First-principles data

We ran GGA-PBE on Cs3AuSe in Pnma and found that its crystallographic density D$_{x}$ is 4.00 g/cm3, its decomposition energy (negative if stable) is 50 meV/atom and its cohesive energy per atom is 2.29 eV atom⁻¹. When CN$_{4}$Th$_{2}$ in P-1 is calculated with HSE06 hybrid DFT, the HSE06 bulk modulus is 128 GPa, the shear modulus (HSE06) is 51 GPa and the elastic modulus E at the HSE06 level is 135 GPa. We ran r2SCAN meta-GGA on Sr4P3 in I-43d and found that its calculated band-gap energy is 0.00 eV. We ran HSE06 hybrid DFT on Tl$_{4}$V$_{2}$O$_{7}$ (thallium pyrovanadate) in P-3m1 and found that its calculated band-gap energy is 3.26 eV.